| Crystal | Space group | Functional | Shear modulus [GPa] | Young's modulus [GPa] |
|---|---|---|---|---|
| L12 FePt3 | Pm-3m | DFT (r2SCAN) | 96 | 255 |
| Sr2Cu(HSeO3)2(SeO3)2 | P-1 | r2SCAN+rVV10 | 23 | 58 |
| MnGa2 | P4/mmm | DFT (r2SCAN) | 46 | 115 |
| Zr7Ir3 | P63mc | DFT (r2SCAN) | 37 | 100 |